According to PBEsol+U, KBiHf2O6 in C2/m has an average electron effective mass of 1.26 m_e.
According to DFT-PBE, TiSiC₂ in P6₃mc (ε_[11̄00] = -3%, uniaxial) has an average electron effective mass of 0.40 m_e.
At the GFN1-xTB (tight binding) level, a two-dimensional structure of ZrPtS₂Se₂ (uniaxial strain of +3% parallel to the shortest primitive vector) (remark: doubtful) shows an average electron effective mass of 0.64 m_e.
According to DFT-PBEsol, KLaHfTiO₆ in Pmm2 (-1.2% isotropic strain within the (100) plane) has an average electron effective mass of 0.92 m_e.
At the DFT-PBEsol level, Pb₂BiTaO₆ in Amm2 (shear strain of +2.25% between the [001] and [100] directions) shows an average electron effective mass of 0.53 m_e.
At the DFT-PBE level, BePbSSe in R3m (remark: doubtful: it relaxed to a cell whose proportions differ from the given one's by over 8%) shows an average electron effective mass of 0.61 m_e.
At the DFT-PBEsol level, SnWO₅ in I4mm shows an average electron effective mass of 0.87 m_e.
According to DFT-PBE, Sc₂PbSnO₆ in Pmn2₁ has an average electron effective mass of 3.44 m_e.